[r2SCAN+rVV10 with HSE06 band edges] K3P (10-10) (P63/mmc) covered by Li2O (111) (Fm-3m), lattice match 2: valence band offset ΔEv (positive if lower in K3P) = -2.60 eV, conduction band offset ΔEc (positive if lower in K3P) = 3.19 eV
[r2SCAN+rVV10 with HSE06 band edges] R-3m B6O(01-12) on R-3c Ga2O3(01-12): valence band offset ΔEv (positive if lower in Ga2O3) = 4.01 eV, conduction band offset ΔEc (positive if lower in Ga2O3) = 2.18 eV
[r2SCAN+rVV10 with HSE06 band edges] LaCrO3 (100) (Pnma) covered by Ba3V2O8 (01-12) (R-3m): valence band offset ΔEv (positive if lower in LaCrO3) = -1.92 eV, conduction band offset ΔEc (positive if lower in LaCrO3) = -0.987 eV
[r2SCAN+rVV10 with HSE06 band edges] Pmc21 AlGaN2(010) [wurtzite (10-10)] on P63/mmc MoTe2(0001): valence band offset ΔEv (positive if lower in MoTe2) = -1.60 eV, conduction band offset ΔEc (positive if lower in MoTe2) = 1.58 eV
[r2SCAN+rVV10 with HSE06 band edges] SiC2N4 (110) (Pn-3m) covered by AlP (110) (F-43m): valence band offset ΔEv (positive if lower in SiC2N4) = 1.57 eV, conduction band offset ΔEc (positive if lower in SiC2N4) = -1.73 eV
[r2SCAN+rVV10 with HSE06 band edges] AlInN2 (100) (Pmc21) [wurtzite (11-20)] covered by V2Se9 (110) (C2/c): valence band offset ΔEv (positive if lower in AlInN2) = 0.800 eV, conduction band offset ΔEc (positive if lower in AlInN2) = -0.181 eV
[r2SCAN+rVV10 with HSE06 band edges] YNiBi (110) (F-43m) covered by CaF2 (110) (Fm-3m): valence band offset ΔEv (positive if lower in YNiBi) = -6.86 eV, conduction band offset ΔEc (positive if lower in YNiBi) = 2.41 eV
[r2SCAN+rVV10 with HSE06 band edges] GdTaO4 (001) (P2/c) covered by LaTaO4 (001) (P21/c) (remark: 4f levels left out): valence band offset ΔEv (positive if lower in GdTaO4) = 0.476 eV, conduction band offset ΔEc (positive if lower in GdTaO4) = -0.128 eV
[r2SCAN+rVV10 with HSE06 band edges] LaRhO3 (001) (Pnma) covered by NdRhO3 (001) (Pnma) (remark: 4f levels left out): valence band offset ΔEv (positive if lower in LaRhO3) = -0.0999 eV, conduction band offset ΔEc (positive if lower in LaRhO3) = 0.0161 eV
[r2SCAN+rVV10 with HSE06 band edges] RbPrSe2 (10-11) (R-3m) covered by LiF (100) (Fm-3m) (remark: 4f levels left out): valence band offset ΔEv (positive if lower in RbPrSe2) = -4.21 eV, conduction band offset ΔEc (positive if lower in RbPrSe2) = 5.12 eV
[r2SCAN+rVV10 with HSE06 band edges] GaSb (100) (F-43m) covered by LiBr (100) (Fm-3m): valence band offset ΔEv (positive if lower in GaSb) = -3.31 eV, conduction band offset ΔEc (positive if lower in GaSb) = 2.20 eV
[r2SCAN+rVV10 with HSE06 band edges] MgSc2S4 (110) (Fd-3m) covered by MgS (100) (Fm-3m): valence band offset ΔEv (positive if lower in MgSc2S4) = 0.0236 eV, conduction band offset ΔEc (positive if lower in MgSc2S4) = 1.25 eV
[r2SCAN+rVV10 with HSE06 band edges] InGaO3 (11-20) (P63/mmc) covered by LiI (100) (Fm-3m): valence band offset ΔEv (positive if lower in InGaO3) = 1.34 eV, conduction band offset ΔEc (positive if lower in InGaO3) = 3.01 eV
[r2SCAN+rVV10 with HSE06 band edges] GaAs (110) (F-43m) covered by BaTiO3 (110) (P4mm): valence band offset ΔEv (positive if lower in GaAs) = -3.26 eV, conduction band offset ΔEc (positive if lower in GaAs) = -1.28 eV
[r2SCAN+rVV10 with HSE06 band edges] Ba3GeO (010) (Pnma) covered by SrO (100) (Fm-3m), lattice match 2: valence band offset ΔEv (positive if lower in Ba3GeO) = -3.40 eV, conduction band offset ΔEc (positive if lower in Ba3GeO) = 0.790 eV
[r2SCAN+rVV10 with HSE06 band edges] Bi2TeO6 (010) (Cmce) covered by SrTiO3 (100) (Pm-3m): valence band offset ΔEv (positive if lower in Bi2TeO6) = 0.284 eV, conduction band offset ΔEc (positive if lower in Bi2TeO6) = 0.654 eV
[r2SCAN+rVV10 with HSE06 band edges] AlInP2 (100) (P-4m2) [zincblende (110)] covered by SiO2 (01-11) (P3221): valence band offset ΔEv (positive if lower in AlInP2) = -3.16 eV, conduction band offset ΔEc (positive if lower in AlInP2) = 2.52 eV
[r2SCAN+rVV10 with HSE06 band edges] SrNiF6 (11-20) (R-3m) covered by TiO2 (100) (P42/mnm): valence band offset ΔEv (positive if lower in SrNiF6) = 2.68 eV, conduction band offset ΔEc (positive if lower in SrNiF6) = 2.22 eV
[r2SCAN+rVV10 with HSE06 band edges] CdSiAs2 (110) (I-42d) covered by AlGaAs2 (100) (P-4m2) [zincblende (110)]: valence band offset ΔEv (positive if lower in CdSiAs2) = -0.0629 eV, conduction band offset ΔEc (positive if lower in CdSiAs2) = 0.233 eV
[r2SCAN+rVV10 with HSE06 band edges] Fm-3m PbF2(111) on P-3m1 PtS2(0001): valence band offset ΔEv (positive if lower in PtS2) = -1.53 eV, conduction band offset ΔEc (positive if lower in PtS2) = 2.70 eV
[r2SCAN+rVV10 with HSE06 band edges] InAs (110) (F-43m) covered by LiI (110) (Fm-3m), lattice match 2: valence band offset ΔEv (positive if lower in InAs) = -1.62 eV, conduction band offset ΔEc (positive if lower in InAs) = 3.05 eV
[r2SCAN+rVV10 with HSE06 band edges] Bi2TeO5 (100) (Aem2) covered by SrTiO3 (100) (Pm-3m): valence band offset ΔEv (positive if lower in Bi2TeO5) = -0.405 eV, conduction band offset ΔEc (positive if lower in Bi2TeO5) = -0.157 eV
[r2SCAN+rVV10 with HSE06 band edges] CuGaS2 (101) (I-42d) covered by BaTiF6 (11-20) (R-3m): valence band offset ΔEv (positive if lower in CuGaS2) = -5.52 eV, conduction band offset ΔEc (positive if lower in CuGaS2) = -1.06 eV
[r2SCAN+rVV10 with HSE06 band edges] Cu2CdSnS4 (001) (I-42m) covered by NaCl (100) (Fm-3m): valence band offset ΔEv (positive if lower in Cu2CdSnS4) = -2.62 eV, conduction band offset ΔEc (positive if lower in Cu2CdSnS4) = 2.99 eV